r²SCAN gives a Ga dangling bond (backed by three N) near the interface of SiO2 on the polar faces of GaN (0.6 Å into the GaN from interface 1, the Ga face, (0001), of GaN against SiO2) (remark: one site in one model; shallow levels aren't counted) a thermodynamically stable charge state for EF at the GaN valence band maximum of 1 e and a stable charge state for the Fermi level at the GaN conduction band minimum of 0.00 e.